YAl3N4 in Cm, Ba on Y's site, an ordered alloy by HSE06 hybrid DFT -> nearest-neighbour Ba–N distance, charge state +1 2.30 Å, distance of the Ba atom from the lattice site, charge +1 0.33 Å, nearest-neighbour Ba–N distance, charge state 0 2.31 Å, distance of the Ba atom from the lattice site, charge 0 0.28 Å, nearest-neighbour Ba–N distance, charge state -1 2.35 Å, distance of the Ba atom from the lattice site, charge -1 0.12 Å